compound	symmetry	case	method	remark	result	measured
chalcopyrite CuGaS2	-	-3% axial strain in the [110] direction	GLLB-SC	-	electron effective mass 0.18 m0	unstrained CuGaS2 (I-42d): electron mass = 0.13 m_e (phase-shift-difference)
Sn4SiCGe4	P1, No. 1	(001)-plane biaxial strain: -0.5%	DFT-HSE06	-	calculated band gap 0.49 eV	-
CBr2OS	P2_1/c, No. 14	with the lattice vectors of CCl2OS	rVV10	-	average nearest-neighbor distance 1.674 Å; Br-site bond distance averaged over the first neighbor shell 2.128 Å	-
SrHfS3	R-3, No. 148	-	DFT-HSE06	-	calculated band gap 3.39 eV	-
SrTiIrAl	F-43m	-	N12	doubtful	low-frequency dielectric constant 59.9	-
Cu8Ga	I4/mmm, No. 139	-	DFT-PBEsol	without LO-TO splitting	ω_max(Γ) 226 cm^-1	-
Pt2Au	Fd-3m, No. 227	-	r2SCAN+SOC	-	density of states within about 0.2 eV of the Fermi energy 0.566 states/eV per atom	-
BN	Fmm2, No. 42	-	HSE06+BSE	-	binding energy E_bind of the lowest momentum-direct exciton 0.904 eV; energy of the first bright exciton 4.998 eV; BSE refractive index at 589 nm 2.133	BN (cubic (zincblende), F-43m): refractive index = 2.117 (at 589 nm, 300 K); BN (hBN, P63/mmc): exciton binding energy = 149 meV (single crystal, optical absorption and cathodoluminescence)
Cs2TaOBr5	I4mm	at 3 GPa	GLLB-SC	-	calculated band gap 3.29 eV	-
Cd4AsSe2I	Aem2	-	DFT-PBEsol	-	mean atomic volume 30.2 Å3/atom	-
Pt4Cu5Al3	P3m1, No. 156	-	DFT-PBEsol	-	calculated band gap 0.00 eV	-
TaSn2S2Se4	C2/m	-	HSE06+D3(BJ)	-	calculated band gap 0.00 eV	-
Ti6Y2N	P-3m1, No. 164	-	DFT-r2SCAN	-	density ρ 4.669 g/cc; average nearest-neighbor distance 2.297 Å; lattice parameter a 6.400 Å; unit cell dimension c 4.802 Å; mean bond length between the Y site and its 12 nearest neighbours 3.169 Å	-
IrO2	Pa-3, No. 205	-	PET-MAD-S 1.6 (machine-learned potential)	-	G_VRH 170.1 GPa; Hill-averaged Young's modulus 423.1 GPa; second-order elastic constant C11 463.7 GPa; second-order elastic constant C12 181.3 GPa; second-order elastic constant C44 192.6 GPa; Poisson's ratio (Voigt–Reuss–Hill average) 0.244	-
PbN3Cl	P21/m	-	G0W0+BSE	-	binding energy E_bind of the lowest momentum-direct exciton 0.748 eV; energy of the first bright exciton 3.845 eV; energy at which optical absorption first reaches 10 per micrometre 3.695 eV; power reflection coefficient at 589 nm 16.40 %; RI at 589 nm 2.361	-
Cs4IrS4	C2/m, No. 12	+3% axial strain in the [100] direction	HLE17	not the ground state	net spin moment 0.11 Bohr magnetons per atom	-
SrPt2Zn3	C2/m, No. 12	-	PET-OMat-S (machine-learned potential)	-	mean atomic volume 20.2 Å3/atom	-
alpha-MoTe2	-	+4.5% shear, axes [1-100] and [0001]	DFT-HSE06	-	calculated band gap 1.18 eV	MoTe2 (P63/mmc): band gap = 1.04 eV (unstrained, layered flake in photodetector)
PdMn	P4/mmm, No. 123	-	PBEsol+SOC	-	density of states within about 0.4 eV of the Fermi energy 0.550 states/eV per atom; highest spin moment of any atom 3.635 Bohr magnetons; largest magnitude of the atomic orbital moment μL 0.011 Bohr magnetons	PdMn (CuAuI type, P4/mmm): ordered moment = 4.4 μB (for Mn, 298 K, neutron diffraction)
Hf2TaVS8	P3m1	-	vdW-DF2	-	heat of formation -1.39 eV/atom	-
BaHfAsPO8	Cm	+2.4% biaxial strain in the (100) plane	DFT-HSE06	-	lattice parameter a 8.499 Å; unit cell dimension b 5.560 Å; unit cell dimension c 8.123 Å; density ρ 4.758 g/cc; average nearest-neighbor distance 1.733 Å; shortest P nearest-neighbour distance 1.509 Å	-
ZnSe	Fm-3m	-	RPA@r2SCAN	-	heat of formation -0.59 eV/atom	ZnSe (F-43m): formation enthalpy = -163 kJ/mol (298 K)
BaCuO2	Cmmm, No. 65	-0.8% axial strain in the [010] direction	r2SCAN+rVV10	-	mean atomic volume 15.0 Å3/atom	-
MnAlGe	I4mm, No. 107	-	SCAN+rVV10	-	calculated Eg^dir 0.973 eV	-
CoCr2Se4	C2/m, No. 12	under biaxial strain of +3% in the (001) plane, other dimensions fixed	DFT-HSE06	-	density of states within about 0.2 eV of the Fermi energy 0.217 states/eV per atom; spin polarisation of the electronic states near the Fermi level 82.43 %; highest spin moment of any atom 3.185 Bohr magnetons	-
HfGeSn2Se8	P-1	on the lattice of HfZrSn2Se8	HSE06+D3(BJ)	doubtful	calculated Eg^dir 0.288 eV	-
La2Cu3ZnSn4	P-4m2	-	DFT-r2SCAN	-	heat of formation -0.51 eV/atom	-
Au3AgIn3Sb2	I-4m2, No. 119	-	DFT-r2SCAN	-	mean atomic volume 24.1 Å3/atom	-
AlAsSiS	P3m1, No. 156	(0001)-plane biaxial strain: -0.5%	RS-DDH	-	calculated band gap 2.02 eV	-
SnMoS3Se	C2/m, No. 12	-	DFT (LDA)	-	density of states within about 0.4 eV of the Fermi energy 0.505 states/eV per atom	-
TiW3C2N2	P3m1, No. 156	with the lattice vectors of CrW3C2N2	DFT-HSE06	-	net spin moment 0.10 Bohr magnetons per atom	-
Ba3Mo2O9	R-3m, No. 166	-	DFT-PBEsol	-	compression modulus 107 GPa	-